Simulation summary

According to HSE06 on r2SCAN+rVV10 geometries, cubic zinc-blende AlN with 16.7% of the cations substituted by Ga and 16.7% by La (σ = 0, single SQS configuration, Al$_{32}$Ga$_{8}$La$_{8}$N$_{48}$) (remark: this method missed its lab check) has a calculated energy gap (counting any defect levels) of 3.4 eV.
At the HSE06 on r2SCAN+rVV10 geometries level, Ca/Ta co-doped orthorhombic Pbcn Hf$_{0.5}$Zr$_{0.5}$O$_{2}$ with 3.12% Ca and 6.25% Ta on the cation sites (σ = 0, single SQS configuration, Zr$_{15}$Hf$_{14}$Ta$_{2}$CaO$_{64}$) (remark: not checked against measurements) shows a calculated energy gap (counting any defect levels) of 5.8 eV.
According to DFT-LDA, an NbOI2-type monolayer of NbOClBr (Cl above, Br below) (relaxed from a polar start) (remark: not checked against measurements) has a calculated energy gap of 0.7 eV.
According to DFT-LDA, an SnS-type monolayer of PbSnSe2 (Sn and Se above, Pb and Se below) (relaxed from a polar start) (remark: not checked against measurements; it has no polar well) has a calculated energy gap of 0.8 eV.
At the DFT-LDA level, Pca2₁ Hf$_{0.5}$Zr$_{0.5}$O$_{2}$ ((011)-oriented film at -2% biaxial strain, single Hf$_{16}$Zr$_{16}$O$_{64}$ special quasirandom structure) (remark: not checked against measurements) shows a calculated energy gap of 4.0 eV.
At the DFT (PBEsol) level, polar orthorhombic Hf$_{0.5}$Zr$_{0.5}$O$_{2}$ (No. 29) with 3.12% of the anions replaced by N and 1.56% of the O sites vacant to balance charge ((111)-oriented film at 0% biaxial strain, single Hf$_{16}$Zr$_{16}$O$_{61}$N$_{2}$ special quasirandom structure) (remark: not checked against measurements) shows a calculated energy gap (counting any defect levels) of 3.3 eV.
According to HSE06 on r2SCAN+rVV10 geometries, (Zn, Ti)-codoped w-AlN with Zn on 16.7% and Ti on 16.7% of cation sites ((0001) thin film, -1% epitaxial strain, one Al$_{32}$Zn$_{8}$Ti$_{8}$N$_{48}$ SQS supercell, lowest unconstrained path found for ferroelectric switching of 48 f.u.) has a calculated energy gap (at the transition state) of 2.1 eV.
According to HSE06 on r2SCAN+rVV10 geometries, α-PbO2-type TiO2 with 1 W for Ti and 2 N for O in 16 formula units (lowest arrangement found, stress-free, space group C2) (remark: not checked against measurements; the α-PbO2-type cell's phonons weren't tested) has a calculated energy gap of 3.3 eV.
According to HSE06 on r2SCAN+rVV10 geometries, (Ca, Hf)-codoped w-Al$_{0.75}$Sc$_{0.25}$N with Ca on 4.17% and Hf on 4.17% of cation sites (stress-free, one Al$_{32}$Sc$_{12}$Hf$_{2}$Ca$_{2}$N$_{48}$ SQS, homogeneous ferroelectric reversal along the path through the layered-hexagonal nonpolar reference) has a calculated energy gap (at the transition state) of 3.0 eV.
According to HSE06 on r2SCAN+rVV10 geometries, antipolar Pbca-HfO$_{2}$ with 3.12% O-site vacancies that are not charge-compensated (constrained to polar-phase (001) (ε$_{biaxial}$ = +2%), own most stable orientation, Hf$_{32}$O$_{62}$ per cell) (remark: not checked against measurements) has a calculated energy gap (counting any defect levels) of 2.1 eV.
At the HSE06 on r2SCAN+rVV10 geometries level, polar orthorhombic (Pca21) ZrO2 with Be on 3.12% of the cation sites and compensating vacancies on 1.56% of the O sites ((111) film at +2% biaxial strain, one quasi-random Zr31BeO63 cell, uniform polarization reversal through the tetragonal structure) shows a calculated energy gap (at the transition state) of 5.5 eV.
According to optB86b-vdW, an AbC AbC parallel bilayer of CdI$_{2}$-structured ZnBr$_{2}$ (stacking notation starts at the bottom, capitals mark anions) (remark: not checked against measurements) has a calculated energy gap of 3.3 eV.
According to DFT-LDA, cation-anion co-doped bulk Al$_{0.67}$Sc$_{0.33}$N in the graphite-like hexagonal phase (sheets held planar, Zn replacing 4.17% of cations and O replacing 4.17% of anions) (σ = 0, single SQS configuration, Al$_{30}$Sc$_{16}$Zn$_{2}$N$_{46}$O$_{2}$) (remark: the same calculation in HSE06 missed its lab check) has a calculated energy gap (counting any defect levels) of 1.5 eV.
At the HSE06 on r2SCAN+rVV10 geometries level, polar orthorhombic (Pca21) Hf0.5Zr0.5O2 with Ag on 6.25% of the cation sites and compensating vacancies on 4.69% of the O sites (stress-free, one quasi-random Hf15Zr15Ag2O61 cell, lowest unconstrained path found for polarization reversal in 32 formula units) shows a calculated energy gap (at the transition state) of 4.1 eV.
At the HSE06 on r2SCAN+rVV10 geometries level, HfO$_{2}$:Sc (Pca2₁, 6.25% cation-site substitution, 1.56% of O sites vacant for charge balance) (lattice-matched to the polar phase's (001) plane under 0% biaxial strain, own minimum-energy orientation, cation disorder from a single Hf$_{30}$Sc$_{2}$O$_{63}$ SQS) (remark: not checked against measurements) shows a calculated energy gap (counting any defect levels) of 5.1 eV.
At the HSE06 on r2SCAN+rVV10 geometries level, wurtzite GaN with Be on 4.17% of the cation sites and Hf on 4.17% of the cation sites (stress-free, one quasi-random Ga44Be2Hf2N48 cell, uniform polarization reversal through the layered hexagonal structure) shows a calculated energy gap (at the transition state) of 2.7 eV.
According to HSE06 on r2SCAN+rVV10 geometries, anatase TiO2 with 1 S for O in 16 formula units (stress-free, space group P1) (remark: not checked against measurements; functionals give different space groups) has a calculated energy gap of 2.9 eV.
At the HSE06 on r2SCAN+rVV10 geometries level, a bilayer of α-In2Se3-type Ga2Te3 (fourfold side down) on α-In2Se3-type Ga2Te3 (fourfold side up) in AcBbA CbBaC stacking (stacking notation starts at the bottom, capitals mark anions) (remark: not checked against measurements; a layer's own planes slip at some shifts, so it may keep its form only by symmetry) shows a calculated energy gap of 0.7 eV.
At the HSE06 on r2SCAN+rVV10 geometries level, (Zn, Mo)-codoped w-GaN with Zn on 25% and Mo on 8.33% of cation sites (σ = 0, single SQS configuration, Ga$_{32}$Zn$_{12}$Mo$_{4}$N$_{48}$) (remark: this method missed its lab check; an electronic state is unsure; a structure has almost no gap, so the k-mesh may be too coarse) shows a calculated energy gap (counting any defect levels) of 0.7 eV.
At the HSE06 on r2SCAN+rVV10 geometries level, (Be, Ti)-codoped w-AlN with Be on 8.33% and Ti on 8.33% of cation sites (stress-free, one Al$_{40}$Be$_{4}$Ti$_{4}$N$_{48}$ SQS, homogeneous ferroelectric reversal along the path through the layered-hexagonal nonpolar reference) shows a calculated energy gap (at the transition state) of 2.4 eV.
At the HSE06 on r2SCAN+rVV10 geometries level, Ti,C-codoped wurtzite AlN with 8.33% of the cation sites occupied by Ti and 8.33% of the anion sites by C (stress-free, one Al$_{44}$Ti$_{4}$C$_{4}$N$_{44}$ SQS, homogeneous ferroelectric reversal along the path through the layered-hexagonal nonpolar reference) shows a calculated energy gap (at the transition state) of 2.8 eV.
According to DFT (PBEsol), rs-GaN with 8.33 cation% Mg and 8.33 cation% Sn (σ = 0, single SQS configuration, Ga$_{40}$Mg$_{4}$Sn$_{4}$N$_{48}$) (remark: the same calculation in HSE06 missed its lab check) has a calculated energy gap (counting any defect levels) of 0.9 eV.
According to r2SCAN+rVV10, cation-deficient rocksalt ZnO with 4.17% Sn and 4.17% compensating vacancies on the cation sublattice (σ = 0, single SQS configuration, Zn$_{44}$Sn$_{2}$O$_{48}$) (remark: the same calculation in HSE06 missed its lab check) has a calculated energy gap (counting any defect levels) of 1.5 eV.
At the HSE06 on r2SCAN+rVV10 geometries level, antipolar orthorhombic (Pbca) Hf0.5Zr0.5O2 with Be on 3.12% of the cation sites and compensating vacancies on 1.56% of the O sites (clamped to the polar phase's (111) plane at 0% biaxial strain, in its own lowest orientation, one quasi-random Zr16Hf15BeO63 cell) (remark: not checked against measurements) shows a calculated energy gap (counting any defect levels) of 5.5 eV.
According to HSE06 on r2SCAN+rVV10 geometries, Pca2₁ ZrO$_{2}$ ((101) film, ε$_{xx}$ = ε$_{yy}$ = -2%, lowest unconstrained switching pathway found, 32 f.u. switched) has a calculated energy gap (at the transition state) of 5.5 eV.
At the HSE06 on r2SCAN+rVV10 geometries level, polar orthorhombic (Pca21) HfO2 with Er on 6.25% of the cation sites and compensating vacancies on 1.56% of the O sites ((111) film at 0% biaxial strain, one quasi-random Hf30Er2O63 cell, lowest unconstrained path found for polarization reversal in 32 formula units) (remark: 4f levels left out) shows a calculated energy gap (at the transition state) of 5.5 eV.
At the DFT (r2SCAN) level, antipolar orthorhombic (Pbca) HfO2 with La on 12.5% of the cation sites, Si on 6.25% of the cation sites and compensating vacancies on 3.12% of the O sites (stress-free, one quasi-random Hf26La4Si2O62 cell) (remark: not checked against measurements) shows a calculated energy gap (counting any defect levels) of 4.6 eV.
According to HSE06 on r2SCAN+rVV10 geometries, wurtzite AlN with Ga on 8.33% of the cation sites and Lu on 8.33% of the cation sites (stress-free, one quasi-random Al40Ga4Lu4N48 cell, lowest unconstrained path found for polarization reversal in 48 formula units) has a calculated energy gap (at the transition state) of 4.5 eV.
At the hybrid DFT (HSE06) level, Se-for-anion substituted P42/nmc HfO$_{2}$, 3.12% of the anion sites (variable-cell relaxation to zero stress, Hf$_{32}$O$_{62}$Se$_{2}$ supercell) (remark: not checked against measurements; the tetragonal cell is distorted, and is tetragonal only on average) shows a calculated energy gap (counting any defect levels) of 4.0 eV.
At the HSE06 on r2SCAN+rVV10 geometries level, monoclinic (P21/c) Hf$_{0.5}$Zr$_{0.5}$O$_{2}$ where Sc occupies 6.25% of the cation sites and Cl occupies 3.12% of the anion sites (σ = 0, single SQS configuration, Hf$_{15}$Zr$_{15}$Sc$_{2}$O$_{62}$Cl$_{2}$) (remark: not checked against measurements) shows a calculated energy gap (counting any defect levels) of 5.4 eV.
According to DFT-LDA, monolayer PbGeSSe in the SnS structure (Ge, S above, Pb, Se below) (relaxed from a polar initial structure) (remark: not checked against measurements) has a calculated energy gap of 1.0 eV.
According to HSE06 on r2SCAN+rVV10 geometries, ZrO$_{2}$:Er (Pca2₁, 6.25% cation-site substitution, 1.56% of O sites vacant for charge balance) (biaxially strained (0%) (001) film, single Zr$_{30}$Er$_{2}$O$_{63}$ SQS, coherent polarization reversal through the tetragonal structure) (remark: 4f levels left out) has a calculated energy gap (at the transition state) of 5.2 eV.